DFT results

[rev-vdW-DF2] CHCHCHCHCHCO(ads) → CHCHCHCHCH(ads) + CO(ads) on Rh(100): C-C distance in the transition state (breaking bond) = 1.84 Å, magnitude of the transition state's imaginary frequency (rigid slab) = 404 cm-1, net Bader charge on the adsorbate in the transition state = -0.62 e, zero-point correction to the forward barrier = -0.04 eV
[rev-vdW-DF2] the reaction CH3C* → CH3* + C* on Ir(100): C-C distance in the transition state (breaking bond) = 1.96 Å, magnitude of the transition state's imaginary frequency (rigid slab) = 397 cm-1, net Bader charge on the adsorbate in the transition state = -0.42 e, zero-point correction to the forward barrier = -0.07 eV
[rev-vdW-DF2] the reaction CHCCHCHC* → CCHCHC* + CH* on Al-terminated Ni2Al3(10-11): C-C distance in the transition state (breaking bond) = 2.08 Å, magnitude of the transition state's imaginary frequency (rigid slab) = 304 cm-1, net Bader charge on the adsorbate in the transition state = -5.24 e, zero-point correction to the forward barrier = -0.06 eV
[rev-vdW-DF2] reaction iPr-dad* → 2 CH3CH(CH3)NCH* on Al-terminated NiAl(100), iPr-dad: 1,4-diisopropyl-1,4-diazabutadiene: C-C distance in the transition state (breaking bond) = 2.03 Å, magnitude of the transition state's imaginary frequency (rigid slab) = 344 cm-1, net Bader charge on the adsorbate in the transition state = -2.55 e, zero-point correction to the forward barrier = -0.04 eV